formula & symmetry & functional & nearest neighbours (Sn–S) [Å] & nearest neighbours (Pa–S) [Å] \\
\hline
PaSn$_4$S$_7$ & Cm & r2SCAN+rVV10 & 2.56 & 2.62 \\